DFT results

[r2SCAN] NbRh2Al3 (P4/mmm): DOS within ~0.2 eV of EF = 0.361 states/eV per atom
[LDA] TiCuAl4 (Amm2): DOS within ~0.2 eV of EF = 0.332 states/eV per atom
[r²SCAN+SOC] orthorhombic Ti2AlSiGe (#44): DOS within ~0.2 eV of EF = 0.491 states/eV per atom
[r2SCAN] rhombohedral V6Mo (#148), (0001) biaxial strain, ε = +1.5%: DOS within ~0.2 eV of EF = 1.412 states/eV per atom, E(ε) − E(0) = 3.236 meV/atom, mean biaxial stress (tension positive) = 2.369 GPa
[MS0] orthorhombic In3GaP3Bi (#25): DOS within ~0.2 eV of EF = 0.029 states/eV per atom
[rSCAN] Ta2Si (I4/mcm), +2.4% uniaxial strain along [100], other dimensions held: DOS within ~0.2 eV of EF = 0.509 states/eV per atom, E(ε) − E(0) = 9.564 meV/atom, axial stress under uniaxial loading (tensile positive) = 7.934 GPa
[PBEsol] orthorhombic scandium digermanide (ScGe2) (#63): DOS within ~0.2 eV of EF = 0.384 states/eV per atom
[optPBE-vdW] tetragonal TiWCu (#129): DOS within ~0.2 eV of EF = 0.528 states/eV per atom